| Compound | Symmetry | System | Theory | Result |
|---|---|---|---|---|
| Ti5V2Ag21 | P-3m1 | - | PBE | total magnetic moment per atom 0.3 μB/atom |
| monoclinic ZrS2 | P2_1/c | - | PBE | mh* (harmonic average over directions) 0.449 mₑ |
| monoclinic ordered SbSBr0.25I0.75 | Pm | -0.5% axial strain in the [001] direction | PBE+D3(BJ) | strain energy per atom 0.065 meV per atom; σ (uniaxial, tension positive) -0.126 GPa |
| YAgMg | P-62m | - | PBEsol | elastic constant C33 76.12 GPa; elastic constant C44 21.85 GPa; νH 0.363; polycrystalline longitudinal sound velocity 3.821 km s⁻¹; vt (polycrystal) 1.774 km s⁻¹; ΘD (elastic) 210.3 K |